Computed values

compound	system	theory	remark	¹⁷O quadrupole coupling C_Q (eQV_zz/h) [MHz]
amorphous InGaZnO4	O atom (bonded to 1 In, 1 Ga and 1 Zn; 3.51 Å from the defect) at an O vacancy (charge +2; the missing O was bonded to 1 Ga and 2 Zn; nearest metals Zn at 2.3 Å, Zn at 3.0 Å, Ga at 3.4 Å, Zn at 3.5 Å and Ga at 3.6 Å)	HSE06 on r²SCAN geometries	such values missed their lab check; a learned potential made the glass; includes a lasting rearrangement of the glass	5.11